Formula; Case; Method; Remark; Binding energy to a neighboring Zr vacancy (positive = attractive) [eV]
palladium in place of an zirconium atom in amorphous Ru50Zr50; sample mean, one value per site; PBEsol on r2SCAN geometries; "not checked against measurements; a learned potential made the glass; only 1 site gave a value; sites were chosen for an easy hop of the host's atom"; 0.04